Computed values

* Cr1 Mo1 Ta4 Ti4 (P-1), -2.4% equibiaxial strain in (001): PET-MAD-S 1.6 (machine-learned potential) elastic strain energy 13.10 meV per atom, average of the two in-plane principal stresses (tension taken as positive) -5.347 GPa
* F3 K1 Li2 (Immm), +1.6% equibiaxial strain in (010): PET-MAD-S 1.6 (machine-learned potential) elastic strain energy 1.429 meV per atom, average of the two in-plane principal stresses (tension taken as positive) 1.216 GPa
* Al1 B2 Ga1 P4 (Pm), -2.4% equibiaxial strain in (100): BLYP elastic strain energy 14.90 meV per atom, average of the two in-plane principal stresses (tension taken as positive) -6.114 GPa
* Cd1 Hg1 S1 Te1 (R3m), under biaxial strain of -3.6% in the (10-10) plane, other dimensions fixed: PBEsol (remark: doubtful: two programs disagree under PBEsol) elastic strain energy 27.44 meV per atom
* wolframite-type MgWO4 (P2/c), -1% equibiaxial strain in (001): r2SCAN elastic strain energy 1.896 meV per atom, average of the two in-plane principal stresses (tension taken as positive) -2.830 GPa
* Mg1 Na1 O2 Rb1 (C2/c), +3% equibiaxial strain in (001): PBEsol+D3(BJ) elastic strain energy 8.506 meV per atom, average of the two in-plane principal stresses (tension taken as positive) 3.027 GPa
* Cd1 Hg4 Mg2 S7 (R3m), +0.5% equibiaxial strain in (0001): r2SCAN elastic strain energy 0.385 meV per atom, average of the two in-plane principal stresses (tension taken as positive) 0.488 GPa
* ilmenite LiNbO3, -1% equibiaxial strain in (11-20): PBEsol elastic strain energy 1.075 meV per atom, average of the two in-plane principal stresses (tension taken as positive) -1.588 GPa
* Cd1 Ge1 O4 Sn1 Zn1 (Pm), [010]–[001] shear strain: +3%: optB86b-vdW elastic strain energy 1.064 meV per atom, shear stress component 0.772 GPa
* cubic perovskite KZnF3, +3% equibiaxial strain in (001): PBEsol elastic strain energy 8.897 meV per atom, average of the two in-plane principal stresses (tension taken as positive) 3.834 GPa
* Cd3 Pb1 S4 (Cm), +2% equibiaxial strain in (100): PBEsol elastic strain energy 4.476 meV per atom, average of the two in-plane principal stresses (tension taken as positive) 1.364 GPa
* Ba4 Ca1 Te5 (I4/mmm), under biaxial strain of +2.4% in the (110) plane, other dimensions fixed: rev-vdW-DF2 elastic strain energy 12.51 meV per atom, average of the two in-plane principal stresses (tension taken as positive) 1.882 GPa
* HgCd4STe4 (R3m), +1.6% biaxial strain in the (0001) plane: GAM elastic strain energy 2.489 meV per atom, average of the two in-plane principal stresses (tension taken as positive) 0.907 GPa
* TiMnRhGe (F-43m), +0.8% biaxial strain in the (001) plane: r2SCAN elastic strain energy 2.119 meV per atom, average of the two in-plane principal stresses (tension taken as positive) 3.208 GPa
* Al2 C2 Sr1 (P-3m1), +0.5% equibiaxial strain in (0001): LAK elastic strain energy 0.610 meV per atom, average of the two in-plane principal stresses (tension taken as positive) 1.488 GPa
* Ruddlesden-Popper Ba2ZrO4 (I4/mmm), uniaxial [100] strain of +2%: vdW-DF elastic strain energy 3.578 meV per atom, uniaxial tensile stress (negative in compression) 3.120 GPa